PBE0-D3(BJ) predicts that gaseous WCl5(NMe3) has a minimum W-Cl distance from the central atom to a ligand of 2.262 Å, a longest W-Cl bond length, centre to ligand of 2.321 Å, a distance from the central W to the ligand N atom of 2.415 Å, an IAO partial charge of the central W atom of 1.28 e and a net Bader charge on the W center of 2.37 e. ωB97X-D3(BJ) gives gaseous WCl5(OMe2)⁺ (singlet, cation of: pentachloro(dimethyl ether)tungsten) a minimum center–ligand bond length r(W–Cl) of 2.182 Å, a longest center-to-ligand W–Cl distance of 2.251 Å, a distance between W and O of 2.212 Å, a smallest angle subtended at tungsten by two bonded chlorine atoms of 89 deg, a max. bond angle Cl-W-Cl of 167 deg and a Cl-W-O bond angle (min.) of 83 deg. ωB97X-D3(BJ) predicts that gaseous WCl5(NHMe2) (name: pentachloro(dimethylamine)tungsten) has a minimum center–ligand bond length r(W–Cl) of 2.257 Å, a longest center-to-ligand W–Cl distance of 2.317 Å, a distance between W and N of 2.303 Å, a smallest angle subtended at tungsten by two bonded chlorine atoms of 89 deg, a max. bond angle Cl-W-Cl of 177 deg and a Cl-W-N bond angle (min.) of 79 deg. ωB97X-D3(BJ) predicts that gaseous WCl4(OH)⁻ (triplet, anion of: tetrachloro(hydroxo)tungsten) has a minimum center–ligand bond length r(W–Cl) of 2.302 Å, a longest center-to-ligand W–Cl distance of 2.429 Å, a distance between W and O of 1.888 Å, a smallest angle subtended at tungsten by two bonded chlorine atoms of 91 deg, a max. bond angle Cl-W-Cl of 176 deg and a Cl-W-O bond angle (min.) of 85 deg. ωB97X-D3(BJ) predicts that gaseous WCl5(NHMe) (name: pentachloro(methylamido)tungsten) has a minimum center–ligand bond length r(W–Cl) of 2.276 Å, a longest center-to-ligand W–Cl distance of 2.307 Å, a distance between W and N of 1.926 Å, a smallest angle subtended at tungsten by two bonded chlorine atoms of 85 deg, a max. bond angle Cl-W-Cl of 171 deg and a Cl-W-N bond angle (min.) of 84 deg.